DFT results

[GGA-PBEsol] BaCuGaGe2 (I-4m2): density of states within about 0.2 eV of the Fermi energy = 0.262 states/eV per atom, Drude plasma energy ħω_p averaged over directions = 3.048 eV, intraband plasma energy for polarisation parallel to the basal plane = 3.161 eV, intraband plasma frequency ωp (E ∥ c) = 2.809 eV, directionally averaged resistivity–mean free path product = 35.94 10⁻¹⁶ Ω m², product of resistivity and electron mean free path in the ab plane = 34.21 10⁻¹⁶ Ω m²
[vdW-DF3-opt1] HfHgTe2 (R-3m): density of states within about 0.2 eV of the Fermi energy = 0.214 states/eV per atom, mean Fermi velocity ⟨vF⟩ = 5.228 10⁵ m/s